DFT results

According to transition-state theory on PBEsol, a single Ru adatom at a close-packed step of V(110) (remark: the same calculation in r2SCAN+rVV10 missed its lab check on barriers; the prefactor is assumed, and may be tenfold off) has a rate constant k(25 °C) per path for descent of the step by the exchange mechanism of 2.3e+07 s⁻¹, a rate constant k(100 °C) per path for descent of the step by the exchange mechanism of 2.2e+08 s⁻¹, a rate constant k(250 °C) per path for descent of the step by the exchange mechanism of 2.9e+09 s⁻¹ and a rate constant k(400 °C) per path for descent of the step by the exchange mechanism of 1.2e+10 s⁻¹. According to transition-state theory on RPBE, the isolated Al adatom on Ni(111) at an A step (square microfacet) (remark: the same calculation in r2SCAN+rVV10 missed its lab check on barriers; the prefactor is assumed, and may be tenfold off) has a rate constant k(25 °C) per path for descent of the step by the exchange mechanism of 1e+07 s⁻¹, a rate constant k(100 °C) per path for descent of the step by the exchange mechanism of 1.3e+08 s⁻¹, a rate constant k(250 °C) per path for descent of the step by the exchange mechanism of 2.3e+09 s⁻¹ and a rate constant k(400 °C) per path for descent of the step by the exchange mechanism of 1.1e+10 s⁻¹. At the transition-state theory on r2SCAN+rVV10 level, a single palladium adatom at a close-packed step of Cu(100) (remark: this method missed its lab check on barriers; the prefactor is assumed, and may be tenfold off) shows a rate constant k(25 °C) per path for descent of the step by the exchange mechanism of 32 s⁻¹, a rate constant k(100 °C) per path for descent of the step by the exchange mechanism of 5100 s⁻¹, a rate constant k(250 °C) per path for descent of the step by the exchange mechanism of 1.7e+06 s⁻¹ and a rate constant k(400 °C) per path for descent of the step by the exchange mechanism of 4.1e+07 s⁻¹. According to transition-state theory on RPBE with PBEsol's prefactor, one Ti adatom at the triangular-microfaceted B step of the Pd(111) surface (remark: the same calculation in r2SCAN+rVV10 missed its lab check on barriers; the adatom is metastable, as it's lower once it enters or rearranges the surface; the saddle is unconfirmed; the slab's magnetism may be an artefact; the prefactor is assumed, and may be tenfold off) has a rate constant k(25 °C) per path for descent of the step by the exchange mechanism of 1.8e+11 s⁻¹. According to transition-state theory on PBEsol, the isolated Pt adatom on Hf(0001) at an A step (square microfacet) (remark: the same calculation in r2SCAN+rVV10 missed its lab check on barriers; the prefactor is assumed, and may be tenfold off) has a rate constant k(25 °C) per path for descent of the step by the exchange mechanism of 0.17 s⁻¹, a rate constant k(100 °C) per path for descent of the step by the exchange mechanism of 74 s⁻¹, a rate constant k(250 °C) per path for descent of the step by the exchange mechanism of 74000 s⁻¹ and a rate constant k(400 °C) per path for descent of the step by the exchange mechanism of 3.4e+06 s⁻¹. According to transition-state theory on RPBE with PBEsol's prefactor, a single Mg adatom at an A step (with a square microfacet) of Rh(111) (remark: the same calculation in r2SCAN+rVV10 missed its lab check on barriers; the prefactor is assumed, and may be tenfold off) has a rate constant k(25 °C) per path for descent of the step by the exchange mechanism of 0.090 s⁻¹, a rate constant k(100 °C) per path for descent of the step by the exchange mechanism of 46 s⁻¹, a rate constant k(250 °C) per path for descent of the step by the exchange mechanism of 55000 s⁻¹ and a rate constant k(400 °C) per path for descent of the step by the exchange mechanism of 2.8e+06 s⁻¹. According to transition-state theory on r2SCAN+rVV10, a single manganese adatom at a close-packed step of Pt(100) (remark: this method missed its lab check on barriers; the prefactor is assumed, and may be tenfold off) has a rate constant k(25 °C) per path for descent of the step by the exchange mechanism of 0.0033 s⁻¹, a rate constant k(100 °C) per path for descent of the step by the exchange mechanism of 3.5 s⁻¹, a rate constant k(250 °C) per path for descent of the step by the exchange mechanism of 10000 s⁻¹ and a rate constant k(400 °C) per path for descent of the step by the exchange mechanism of 830000 s⁻¹.